DFT results

Within r2SCAN+rVV10, CuK2Rb3As2 (R-3m, No. 166) is found to have an n-type DOS effective mass of 0.23 m_e, an effective density of states for electrons at T = 300 K of 2.8e+18 cm⁻³, an energy difference between the first and second conduction bands of 1.39 eV, an effective hole mass of 2.5 m_e, a valence-band density-of-states effective mass of 8.1 m_e and an effective valence band density of states (300 K) of 5.8e+20 cm⁻³.
Bi2BaNa4 (R-3m, No. 166) was studied in r2SCAN+rVV10, where its n-type DOS effective mass equals 0.078 m_e, its effective density of states for electrons at T = 300 K equals 5.5e+17 cm⁻³, its energy difference between the first and second conduction bands equals 1.48 eV, its effective hole mass equals 0.64 m_e, its valence-band density-of-states effective mass equals 2.0 m_e and its effective valence band density of states (300 K) equals 7.2e+19 cm⁻³.
Within r2SCAN, AlNa2KH6 (R3, No. 146) is found to have an n-type DOS effective mass of 0.51 m_e, an effective density of states for electrons at T = 300 K of 9e+18 cm⁻³, an energy difference between the first and second conduction bands of 1.59 eV, an effective hole mass of 3.1 m_e, a valence-band density-of-states effective mass of 5.5 m_e and an effective valence band density of states (300 K) of 3.2e+20 cm⁻³.
Within r2SCAN, CuCa5O6 (C2/m, No. 12) is found to have an n-type DOS effective mass of 16 m_e, an effective density of states for electrons at T = 300 K of 1.6e+21 cm⁻³, a splitting between the lowest CB and the next like-spin CB of 2.92 eV, an effective hole mass of 11 m_e, a valence-band density-of-states effective mass of 11 m_e and an effective valence band density of states (300 K) of 9.7e+20 cm⁻³.
Within r2SCAN, Ba4Ru2WO12 (R3m) is found to have an n-type DOS effective mass of 6.4 m_e, an effective density of states for electrons at T = 300 K of 4.1e+20 cm⁻³, a splitting between the lowest CB and the next like-spin CB of 0.09 eV, a separation between the spin-up and spin-down conduction band minima of 0.53 eV, an effective hole mass of 3.4 m_e and a valence-band density-of-states effective mass of 4.3 m_e.
CrLiCl4 (Imma, No. 74) was studied in r2SCAN+U, where its n-type DOS effective mass equals 4.6 m_e, its effective density of states for electrons at T = 300 K equals 2.5e+20 cm⁻³, its splitting between the lowest CB and the next like-spin CB equals 0.00 eV, its effective hole mass equals 2.5 m_e, its valence-band density-of-states effective mass equals 6.6 m_e and its effective valence band density of states (300 K) equals 4.3e+20 cm⁻³.
Within r2SCAN+rVV10, C22H10Cl4N2 (P-1, No. 2) is found to have an n-type DOS effective mass of 3.1 m_e, an effective density of states for electrons at T = 300 K of 1.4e+20 cm⁻³, an energy difference between the first and second conduction bands of 0.69 eV, an effective hole mass of 3.8 m_e, a valence-band density-of-states effective mass of 4.8 m_e and an effective valence band density of states (300 K) of 2.6e+20 cm⁻³.
Cr3Zn2O8 (P63mc, No. 186) was studied in r2SCAN+U, where its n-type DOS effective mass equals 7.3 m_e, its effective density of states for electrons at T = 300 K equals 4.9e+20 cm⁻³, its splitting between the lowest CB and the next like-spin CB equals 0.00 eV, its separation between the spin-up and spin-down conduction band minima equals 2.01 eV, its effective hole mass equals 5.1 m_e and its valence-band density-of-states effective mass equals 9.3 m_e.
SiB3 (Imma, No. 74) was studied in r2SCAN, where its n-type DOS effective mass equals 1.1 m_e, its effective density of states for electrons at T = 300 K equals 3e+19 cm⁻³, its energy difference between the first and second conduction bands equals 0.72 eV, its effective hole mass equals 0.69 m_e, its valence-band density-of-states effective mass equals 1.1 m_e and its effective valence band density of states (300 K) equals 2.8e+19 cm⁻³.
Within r2SCAN+rVV10, Ga2TeS4 (I4/m, No. 87) is found to have an n-type DOS effective mass of 1.1 m_e, an effective density of states for electrons at T = 300 K of 2.9e+19 cm⁻³, an energy difference between the first and second conduction bands of 0.48 eV, an effective hole mass of 1.0 m_e, a valence-band density-of-states effective mass of 1.5 m_e and an effective valence band density of states (300 K) of 4.8e+19 cm⁻³.
high-pressure cubic PdF2 was studied in r2SCAN, where its n-type DOS effective mass equals 3.0 m_e, its effective density of states for electrons at T = 300 K equals 1.3e+20 cm⁻³, its splitting between the lowest CB and the next like-spin CB equals 0.13 eV, its effective hole mass equals 1.8 m_e, its valence-band density-of-states effective mass equals 1.9 m_e and its effective valence band density of states (300 K) equals 6.7e+19 cm⁻³.
Cs2LiVI6 (C2/m) was studied in r2SCAN+U+rVV10, where its n-type DOS effective mass equals 13 m_e, its effective density of states for electrons at T = 300 K equals 1.2e+21 cm⁻³, its splitting between the lowest CB and the next like-spin CB equals 0.99 eV, its effective hole mass equals 1.0 m_e, its valence-band density-of-states effective mass equals 0.98 m_e and its effective valence band density of states (300 K) equals 2.4e+19 cm⁻³.
Within r2SCAN+U, NiGeSbO6 (P-31c) is found to have an n-type DOS effective mass of 6.5 m_e, an effective density of states for electrons at T = 300 K of 4.1e+20 cm⁻³, a splitting between the lowest CB and the next like-spin CB of 0.00 eV, an effective hole mass of 1.8 m_e, a valence-band density-of-states effective mass of 3.6 m_e and an effective valence band density of states (300 K) of 1.7e+20 cm⁻³.
Within r2SCAN+U, FePrGe2O7 (P21/c, No. 14) is found to have an n-type DOS effective mass of 24 m_e, an effective density of states for electrons at T = 300 K of 3e+21 cm⁻³, a splitting between the lowest CB and the next like-spin CB of 0.00 eV, an effective hole mass of 18 m_e, a valence-band density-of-states effective mass of 14 m_e and an effective valence band density of states (300 K) of 1.3e+21 cm⁻³.
K2OsO2Br4 (I4/mmm) was studied in r2SCAN+rVV10, where its n-type DOS effective mass equals 2.2 m_e, its effective density of states for electrons at T = 300 K equals 8.1e+19 cm⁻³, its energy difference between the first and second conduction bands equals 0.13 eV, its effective hole mass equals 2.1 m_e, its valence-band density-of-states effective mass equals 5.7 m_e and its effective valence band density of states (300 K) equals 3.4e+20 cm⁻³.
Ba3SeS2 (P-3m1, No. 164) was studied in r2SCAN+rVV10, where its n-type DOS effective mass equals 1.1 m_e, its effective density of states for electrons at T = 300 K equals 2.7e+19 cm⁻³, its energy difference between the first and second conduction bands equals 1.42 eV, its effective hole mass equals 1.1 m_e, its valence-band density-of-states effective mass equals 2.1 m_e and its effective valence band density of states (300 K) equals 7.6e+19 cm⁻³.
gamma-FeLiO2 was studied in r2SCAN+U, where its n-type DOS effective mass equals 14 m_e, its effective density of states for electrons at T = 300 K equals 1.4e+21 cm⁻³, its splitting between the lowest CB and the next like-spin CB equals 0.00 eV, its effective hole mass equals 1.9 m_e, its valence-band density-of-states effective mass equals 7.4 m_e and its effective valence band density of states (300 K) equals 5.1e+20 cm⁻³.
Ac2HgO2S2 (P-3m1) was studied in r2SCAN+rVV10, where its n-type DOS effective mass equals 0.49 m_e, its effective density of states for electrons at T = 300 K equals 8.6e+18 cm⁻³, its energy difference between the first and second conduction bands equals 2.21 eV, its effective hole mass equals 1.9 m_e, its valence-band density-of-states effective mass equals 3.6 m_e and its effective valence band density of states (300 K) equals 1.7e+20 cm⁻³.
Within r2SCAN, GaBa3N3 (P63/m, No. 176) is found to have an n-type DOS effective mass of 0.30 m_e, an effective density of states for electrons at T = 300 K of 4.1e+18 cm⁻³, an energy difference between the first and second conduction bands of 1.05 eV, an effective hole mass of 1.3 m_e, a valence-band density-of-states effective mass of 5.0 m_e and an effective valence band density of states (300 K) of 2.8e+20 cm⁻³.
Within r2SCAN, PbTmCuSe3 (Pnma) is found to have an n-type DOS effective mass of 2.0 m_e, an effective density of states for electrons at T = 300 K of 7.3e+19 cm⁻³, an energy difference between the first and second conduction bands of 0.00 eV, an effective hole mass of 0.91 m_e, a valence-band density-of-states effective mass of 1.1 m_e and an effective valence band density of states (300 K) of 3e+19 cm⁻³.
GaAuS2 (R-3m, No. 166) was studied in r2SCAN, where its n-type DOS effective mass equals 0.59 m_e, its effective density of states for electrons at T = 300 K equals 1.1e+19 cm⁻³, its energy difference between the first and second conduction bands equals 2.65 eV, its effective hole mass equals 0.56 m_e, its valence-band density-of-states effective mass equals 2.6 m_e and its effective valence band density of states (300 K) equals 1.1e+20 cm⁻³.
Within r2SCAN, KSr(BH4)3 (Pna21) is found to have an n-type DOS effective mass of 4.0 m_e, an effective density of states for electrons at T = 300 K of 2e+20 cm⁻³, an energy difference between the first and second conduction bands of 0.00 eV, an effective hole mass of 5.5 m_e, a valence-band density-of-states effective mass of 5.9 m_e and an effective valence band density of states (300 K) of 3.6e+20 cm⁻³.
Within r2SCAN, RbPm2F7 (Cmmm) is found to have an n-type DOS effective mass of 0.60 m_e, an effective density of states for electrons at T = 300 K of 1.2e+19 cm⁻³, an energy difference between the first and second conduction bands of 1.15 eV, an effective hole mass of 4.6 m_e, a valence-band density-of-states effective mass of 14 m_e and an effective valence band density of states (300 K) of 1.4e+21 cm⁻³.
ordered Hg0.25Cd0.75S (P-43m, No. 215) was studied in r2SCAN+rVV10, where its n-type DOS effective mass equals 0.12 m_e, its effective density of states for electrons at T = 300 K equals 1.1e+18 cm⁻³, its energy difference between the first and second conduction bands equals 2.64 eV, its effective hole mass equals 0.82 m_e, its valence-band density-of-states effective mass equals 2.2 m_e and its effective valence band density of states (300 K) equals 8.2e+19 cm⁻³.